Computed values

We ran r2SCAN on a learned potential's geometries on a single N atom inserted into amorphous Ti<sub>37</sub>Al<sub>27</sub>C<sub>36</sub> (ensemble average over cells) (remark: a learned potential made the glass) and found that its mean hop length along the easiest endless path is 1.5 Å.